First-principles data

| compound | symmetry | case | experiment | theory | ionization potential [eV] |
|---|---|---|---|---|---|
| HfTiS₄ | - | 2D form | - | HSE06 | 6.66 |
| rhombohedral KInS₂ | R3̄m, rhombohedral | (112̄0) face, 7.9 Å thick | - | PBE0@PBE | 6.28 |
| orthorhombic Ga₂AlAsSb₂ | Imm2, orthorhombic | (100) face, 4.3 Å thick | - | GGA-PBEsol | 4.94 |
| wurtzite ZnS | P63mc | (10-10) surface, 6.6 Å film | ZnS (phase not stated): ionisation energy = 7.5 eV | GGA-PBE | 5.96 |
| ZnSnI₂Br₄ | - | 2D form | - | rSCAN | 6.94 |
| Cd2ZnS2Se | Cm | (010) surface, 4.0 Å film | - | LDA | 6.02 |
| zinc blende copper(I) bromide | - | (110) face, 10.1 Å thick | - | r²SCAN | 5.20 |
| tetragonal CdTeMoO₆ | P4̄2₁m, tetragonal | 2D form, 2-layer | - | HSE06@PBE | 8.95 |
| Y₂Sc₃N₅ | - | thin (100)-oriented layer, film thickness ~10 Å, {211}-oriented with respect to the parent cubic axes | - | GGA-PBEsol | 3.11 |
| trigonal Si₂CGe | P3m1, trigonal | (112̄0) face, 7.0 Å thick | - | RPBE | 4.46 |
| wurtzite mercury selenide | - | (112̄0) face, 4.3 Å thick | HgSe (F-43m): ionisation energy = 5.8 eV (photoelectric threshold) | GGA-PBEsol | 5.46 |
| rhombohedral alumina | R3m, rhombohedral | (112̄0) face, 6.0 Å thick | - | LDA | 7.12 |
| BiSbSTe₂ | - | neutral sulfur vacancy (next to 2 Bi and 4 Sb) in a sheet, 20-atom supercell | - | HSE06 | 4.45 |
| orthorhombic In₂AlP₂As | Imm2, orthorhombic | (100) face, 8.3 Å thick | - | rev-vdW-DF2 | 5.48 |
| GeAsSe | - | 2D form | - | HSE06 | 6.25 |
| rhombohedral SnGeSTe | R3m, rhombohedral | (112̄0) face, 6.2 Å thick | - | HSE06@PBE | 4.72 |